Calculated properties

Cu4SiGeS6 (Cm, monoclinic) was studied in PBEsol, where its ΔEf equals -0.43 eV per atom.